Calculated properties

CoV–amorphous ZrO2 interface by r2SCAN (remark: a learned potential made the glass) => work function Φ of the detached electrode 4.037 eV, unrelaxed W_sep 2.987 J/m²
P63/mmc InSe(0001) on R-3m Ba3P2O8(0001) by r2SCAN+rVV10 with HSE06 band edges => ΔEv (InSe relative to Ba3P2O8) -0.02 eV, ΔEc (InSe relative to Ba3P2O8) -5.96 eV
crystalline Al3Mo–amorphous HfSiO4 interface by r2SCAN (remark: a learned potential made the glass) => work function Φ of the detached electrode 4.301 eV, unrelaxed W_sep 1.120 J/m²
PtZn/ZnO(0001) stack by r2SCAN with HSE06 band edges (remark: this method failed its lab check) => ΦBn -0.51 eV, ΦBp 3.01 eV